| crystal | symmetry | system | theory | remark | result |
|---|---|---|---|---|---|
| CuAgN2C2O2 | P-1 | - | r2SCAN+D3(BJ) | doubtful: it includes the strain energy of another functional's geometry | mixing enthalpy with respect to Cmcm AgNCO and Cmcm CuNCO -7.447 meV/atom |
| Ba2BiTaO6 | R-3 | Cr substituting for Bi, 1 in 4 | DFT-PBEsol | - | substitution energy -1.18 eV |